{"formula": "bare (0001)-oriented cobalt surface", "case": "surface Co atom (bonded to 9 Co, and to Al of the adsorbate; level with the adsorbate-free surface's top heavy atom; one of 3 alike) beside the adsorbed product of the step AlMe* → Al* + Me* (earlier: AlMe3 monomer dissociates at its bond to Me, then the fragment gives Me to the face), at a coverage of 1.19/nm²", "xc": "PBEsol ΔSCF on r²SCAN+rVV10 geometries", "remark": "its lab check passed, but had no case like this; its calibration, in a metal, may not carry over; the product may have lower forms; about the mean of a spin-split line", "core-level Co 2p3/2 binding energy (from the Fermi level, calibrated to one measured line) [eV]": 778.25}